Calculated properties

We ran DFT-HSE06 on wurtzite ZnO co-doped with Li (16.7% of cation sites) and Ga (16.7% of cation sites) (unstressed, disorder represented by a single Zn32Li8Ga8O48 quasirandom cell) (remark: not checked against measurements) and found that its piezoelectrically stiffened longitudinal sound velocity along the c axis is 6.07 km/s.
We ran DFT-r2SCAN on wurtzite ZnS alloyed with Cd at 4.17% of the cation sites (unstressed, disorder represented by a single Zn46Cd2S48 quasirandom cell) (remark: not checked against measurements) and found that its piezoelectrically stiffened longitudinal sound velocity along the c axis is 5.97 km/s.
When wurtzite AlN co-doped with In (8.33% of cation sites) and Gd (8.33% of cation sites) (unstressed, disorder represented by a single Al40In4Gd4N48 quasirandom cell) is calculated with DFT-PBEsol, the piezoelectrically stiffened longitudinal sound velocity along the c axis is 8.73 km/s.
When wurtzite AlN co-doped with In (16.7% of cation sites) and La (16.7% of cation sites) (unstressed, disorder represented by a single Al32In8La8N48 quasirandom cell) is calculated with r2SCAN+rVV10, the piezoelectrically stiffened longitudinal sound velocity along the c axis is 7.77 km/s.